{"formula": "rhombohedral CsNaS", "sg": "R-3m", "xc": "DFT (PBEsol)", "crystallographic density Dx [g/cm3]": 3.133, "mean distance to the closest neighbouring atom [angstrom]": 2.920, "length of lattice vector a [angstrom]": 4.925, "c [angstrom]": 28.45, "mean Na-site bond distance (CN = 4) [angstrom]": 2.939}
{"formula": "monoclinic Cu2ZnGa2Se5", "sg": "Cm", "xc": "DFT (r2SCAN)", "crystallographic density Dx [g/cm3]": 5.481, "mean distance to the closest neighbouring atom [angstrom]": 2.401, "length of lattice vector a [angstrom]": 20.54, "cell length b [angstrom]": 3.956, "c [angstrom]": 5.634, "lattice angle β of the conventional cell [°]": 105.9}
{"formula": "TaNiSi", "sg": "F-43m", "case": "-2% biaxial strain in the (001) plane", "xc": "DFT (r2SCAN)", "crystallographic density Dx [g/cm3]": 10.16, "mean distance to the closest neighbouring atom [angstrom]": 2.423, "shortest Ni–neighbor distance in the first coordination shell [angstrom]": 2.423, "distance from nickel to the furthest atom in its first coordination sphere [angstrom]": 2.423, "strain perpendicular to the (001) plane [%]": 2.123}
{"formula": "hexagonal Hf3ZrTi2N6", "sg": "P-6m2", "xc": "DFT (r2SCAN)", "crystallographic density Dx [g/cm3]": 10.13, "mean distance to the closest neighbouring atom [angstrom]": 2.213, "length of lattice vector a [angstrom]": 3.087, "c [angstrom]": 16.01, "mean Ti-site bond distance (CN = 6) [angstrom]": 2.186}
{"formula": "Mo6AlSn", "sg": "Pm-3", "xc": "DFT (r2SCAN)", "crystallographic density Dx [g/cm3]": 9.418, "mean distance to the closest neighbouring atom [angstrom]": 2.545, "length of lattice vector a [angstrom]": 5.029, "average distance d_avg from Sn to the 12 nearest atoms [angstrom]": 2.824, "average distance d_avg from Al to the 12 nearest atoms [angstrom]": 2.798}
{"formula": "tetragonal HfTiRuN3", "sg": "I4mm", "xc": "DFT (r2SCAN)", "crystallographic density Dx [g/cm3]": 9.754, "mean distance to the closest neighbouring atom [angstrom]": 2.069, "length of lattice vector a [angstrom]": 3.108, "c [angstrom]": 13.02, "mean Ru-site bond distance (CN = 6) [angstrom]": 2.196}
{"formula": "monoclinic Cd3HgSeS2Te", "sg": "Cm", "xc": "hybrid DFT (HSE06)", "crystallographic density Dx [g/cm3]": 5.844, "mean distance to the closest neighbouring atom [angstrom]": 2.614, "length of lattice vector a [angstrom]": 16.00, "cell length b [angstrom]": 4.341, "c [angstrom]": 7.490, "lattice angle β of the conventional cell [°]": 117.9}
{"formula": "hexagonal WAl", "sg": "P-6m2", "xc": "DFT (r2SCAN)", "crystallographic density Dx [g/cm3]": 11.35, "mean distance to the closest neighbouring atom [angstrom]": 2.758, "length of lattice vector a [angstrom]": 2.832, "c [angstrom]": 4.442, "mean W-site bond distance (CN = 12) [angstrom]": 2.795}
{"formula": "trigonal In2GeSb2Te7", "sg": "P-3m1", "xc": "r2SCAN+rVV10", "crystallographic density Dx [g/cm3]": 6.408, "mean distance to the closest neighbouring atom [angstrom]": 2.959, "length of lattice vector a [angstrom]": 4.255, "c [angstrom]": 23.79, "mean In-site bond distance (CN = 6) [angstrom]": 3.015}
{"formula": "rhombohedral MgGaAlO4", "sg": "R3m", "xc": "DFT (r2SCAN)", "crystallographic density Dx [g/cm3]": 4.348, "mean distance to the closest neighbouring atom [angstrom]": 1.906, "length of lattice vector a [angstrom]": 3.124, "c [angstrom]": 25.07, "mean Ga-site bond distance (CN = 6) [angstrom]": 2.052}
{"formula": "orthorhombic In3Ni2", "sg": "Immm", "xc": "DFT (r2SCAN)", "crystallographic density Dx [g/cm3]": 8.454, "mean distance to the closest neighbouring atom [angstrom]": 2.545, "length of lattice vector a [angstrom]": 3.598, "cell length b [angstrom]": 3.600, "c [angstrom]": 14.01, "In-site bond distance averaged over the first neighbor shell [angstrom]": 3.011}
{"formula": "orthorhombic VRh2", "sg": "Cmcm", "xc": "DFT (r2SCAN)", "crystallographic density Dx [g/cm3]": 10.55, "mean distance to the closest neighbouring atom [angstrom]": 2.617, "length of lattice vector a [angstrom]": 2.734, "cell length b [angstrom]": 13.73, "c [angstrom]": 4.308, "mean V-site bond distance (CN = 12) [angstrom]": 2.669}
{"formula": "tetragonal Hf4AgGa", "sg": "I422", "xc": "DFT (r2SCAN)", "crystallographic density Dx [g/cm3]": 12.30, "mean distance to the closest neighbouring atom [angstrom]": 2.791, "length of lattice vector a [angstrom]": 6.851, "c [angstrom]": 5.130, "mean Ag-site bond distance (CN = 10) [angstrom]": 2.836}
{"formula": "rhombohedral Ba2CoSn", "sg": "R3m", "xc": "DFT (r2SCAN)", "crystallographic density Dx [g/cm3]": 4.458, "mean distance to the closest neighbouring atom [angstrom]": 3.109, "length of lattice vector a [angstrom]": 4.718, "c [angstrom]": 26.21, "mean Sn-site bond distance (CN = 3) [angstrom]": 2.724}
{"formula": "tetragonal LaZn5P", "sg": "P4/mmm", "xc": "DFT (r2SCAN)", "crystallographic density Dx [g/cm3]": 5.887, "mean distance to the closest neighbouring atom [angstrom]": 2.707, "length of lattice vector a [angstrom]": 4.150, "c [angstrom]": 8.135, "Zn-site bond distance averaged over the first neighbor shell [angstrom]": 3.034}
{"formula": "VWCN", "sg": "Pmn21", "xc": "DFT (r2SCAN)", "crystallographic density Dx [g/cm3]": 11.35, "mean distance to the closest neighbouring atom [angstrom]": 2.128, "length of lattice vector a [angstrom]": 2.838, "cell length b [angstrom]": 5.499, "c [angstrom]": 4.887, "mean V-site bond distance (CN = 6) [angstrom]": 2.135}
{"formula": "monoclinic AlB3Sb3As", "sg": "Pm", "xc": "DFT (r2SCAN)", "crystallographic density Dx [g/cm3]": 5.327, "mean distance to the closest neighbouring atom [angstrom]": 2.253, "length of lattice vector a [angstrom]": 6.275, "cell length b [angstrom]": 3.741, "c [angstrom]": 6.636, "lattice angle β of the conventional cell [°]": 90.17}
{"formula": "orthorhombic ScZr2ZnCu2Al3", "sg": "Amm2", "xc": "DFT (r2SCAN)", "crystallographic density Dx [g/cm3]": 5.475, "mean distance to the closest neighbouring atom [angstrom]": 2.613, "length of lattice vector a [angstrom]": 3.995, "cell length b [angstrom]": 11.42, "c [angstrom]": 6.661, "mean Zn-site bond distance (CN = 9) [angstrom]": 2.665}
{"formula": "tetragonal InLaCuGa2", "sg": "I-4m2", "xc": "DFT (r2SCAN)", "crystallographic density Dx [g/cm3]": 7.351, "mean distance to the closest neighbouring atom [angstrom]": 2.709, "length of lattice vector a [angstrom]": 4.321, "c [angstrom]": 11.05, "mean In-site bond distance (CN = 4) [angstrom]": 2.643}
{"formula": "monoclinic Cs2KSc3Te6", "sg": "C2/m", "xc": "DFT (r2SCAN)", "crystallographic density Dx [g/cm3]": 4.728, "mean distance to the closest neighbouring atom [angstrom]": 3.142, "length of lattice vector a [angstrom]": 7.523, "cell length b [angstrom]": 13.02, "c [angstrom]": 8.996, "lattice angle β of the conventional cell [°]": 106.1}
{"formula": "tetragonal Ca2ScO3Cl", "sg": "P4/nmm", "xc": "DFT (r2SCAN)", "crystallographic density Dx [g/cm3]": 3.221, "mean distance to the closest neighbouring atom [angstrom]": 2.210, "length of lattice vector a [angstrom]": 3.998, "c [angstrom]": 13.45, "Ca-site bond distance averaged over the first neighbor shell [angstrom]": 2.393}
{"formula": "triclinic GeTeI", "sg": "P-1", "xc": "r2SCAN+D3(BJ)", "crystallographic density Dx [g/cm3]": 4.923, "mean distance to the closest neighbouring atom [angstrom]": 2.528, "average distance d_avg from Ge to the 4 nearest atoms [angstrom]": 2.547}
{"formula": "monoclinic CuAgB2S2Se2", "sg": "C2", "xc": "DFT (r2SCAN)", "crystallographic density Dx [g/cm3]": 5.211, "mean distance to the closest neighbouring atom [angstrom]": 2.100, "length of lattice vector a [angstrom]": 7.575, "cell length b [angstrom]": 9.157, "c [angstrom]": 5.226, "lattice angle β of the conventional cell [°]": 133.1}
{"formula": "monoclinic LuNbS2O2", "sg": "C2", "xc": "DFT (r2SCAN)", "crystallographic density Dx [g/cm3]": 5.976, "mean distance to the closest neighbouring atom [angstrom]": 2.163, "length of lattice vector a [angstrom]": 7.978, "cell length b [angstrom]": 12.52, "c [angstrom]": 5.401, "lattice angle β of the conventional cell [°]": 131.4}
{"formula": "rhombohedral CsInCl2", "sg": "R-3m", "xc": "DFT (r2SCAN)", "crystallographic density Dx [g/cm3]": 3.528, "mean distance to the closest neighbouring atom [angstrom]": 3.298, "length of lattice vector a [angstrom]": 4.769, "c [angstrom]": 22.84, "mean Cl-site bond distance (CN = 6) [angstrom]": 3.351}
{"formula": "zinc-blende SnGe", "case": "(001) biaxial strain, ε = +4.5%", "xc": "DFT (PBEsol)", "crystallographic density Dx [g/cm3]": 5.317, "mean distance to the closest neighbouring atom [angstrom]": 2.692, "shortest Ge–neighbor distance in the first coordination shell [angstrom]": 2.692, "distance from germanium to the furthest atom in its first coordination sphere [angstrom]": 2.692, "strain perpendicular to the (001) plane [%]": -4.327}
{"formula": "wurtzite gallium(III) antimonide", "xc": "DFT (r2SCAN)", "crystallographic density Dx [g/cm3]": 5.519, "mean distance to the closest neighbouring atom [angstrom]": 2.652, "length of lattice vector a [angstrom]": 4.321, "c [angstrom]": 7.127, "mean Ga-site bond distance (CN = 4) [angstrom]": 2.655, "observed": "GaSb (zincblende, F-43m): density 5.614 g/cm³"}
{"formula": "trigonal cesium hexafluorostannate(IV)", "sg": "P-3m1", "xc": "DFT (r2SCAN)", "crystallographic density Dx [g/cm3]": 4.777, "mean distance to the closest neighbouring atom [angstrom]": 2.234, "length of lattice vector a [angstrom]": 6.326, "c [angstrom]": 5.000}
{"formula": "rhombohedral KCoSe2", "sg": "R3m", "xc": "DFT (r2SCAN)", "crystallographic density Dx [g/cm3]": 4.999, "mean distance to the closest neighbouring atom [angstrom]": 2.631, "length of lattice vector a [angstrom]": 3.669, "c [angstrom]": 21.88, "mean Co-site bond distance (CN = 6) [angstrom]": 2.436}
{"formula": "CuPSe", "sg": "Pmn21", "xc": "DFT (r2SCAN)", "crystallographic density Dx [g/cm3]": 5.428, "mean distance to the closest neighbouring atom [angstrom]": 2.257, "length of lattice vector a [angstrom]": 3.600, "cell length b [angstrom]": 5.032, "c [angstrom]": 5.860, "mean Cu-site bond distance (CN = 6) [angstrom]": 2.497}
{"formula": "cubic SiPt", "sg": "Pm-3m", "xc": "DFT (PBEsol)", "crystallographic density Dx [g/cm3]": 13.11, "mean distance to the closest neighbouring atom [angstrom]": 2.638, "length of lattice vector a [angstrom]": 3.046, "mean Pt-site bond distance (CN = 4) [angstrom]": 2.638, "observed": "SiPt (MnP type, Pnma): density 12.4 g/cm³"}
{"formula": "InGa2AlP3Sb", "sg": "Cm", "xc": "hybrid DFT (HSE06)", "crystallographic density Dx [g/cm3]": 4.347, "mean distance to the closest neighbouring atom [angstrom]": 2.448, "length of lattice vector a [angstrom]": 8.104, "cell length b [angstrom]": 8.126, "c [angstrom]": 5.753, "lattice angle β of the conventional cell [°]": 90.31}